Computed values

- Mn$_{2}$AlGa [P4/mmm]: rVV10 cell volume per atom 13.3 Å³ per atom